First-principles data

Hf<sub>3</sub>AgCu<sub>2</sub>Zn<sub>3</sub> (space group P-62m) by PBEsol => density of states within about 0.2 eV of the Fermi level 0.651 states/eV per atom
AgYTe2 (space group I-42d) by HSE06 => calculated band gap 2.4 eV
Bi4Se3 (space group R-3m), on the lattice of Bi4Te3 by PBEsol => mean distance to the nearest neighbour 3.002 Å, mean distance from the Se site to its first shell of neighbours 3.041 Å
NaHg2GaS4 (space group I-42m), +2.25% biaxial strain in the (001) plane by r²SCAN => electron effective mass 0.14 electron masses